{"compound": "monoclinic zirconium oxide", "space_group": "P2₁/c, monoclinic", "system": "Rh_Zr defect, q = -1", "method": "DFT-r2SCAN", "average net Bader charge of 2 zirconium atoms at a distance of 3.4 Å from the defect centre [e]": 2.66, "QTAIM charge of a single O atom 3.4 Å away from the defect centre [e]": -1.30, "average net Bader charge of 2 zirconium atoms at a distance of 3.6 Å from the defect centre [e]": 2.66, "QTAIM charge of a single O atom 3.7 Å away from the defect centre [e]": -1.30, "average net Bader charge of 2 zirconium atoms at a distance of 3.8 Å from the defect centre [e]": 2.65, "QTAIM charge of a single O atom 5.3 Å away from the defect centre [e]": -1.30}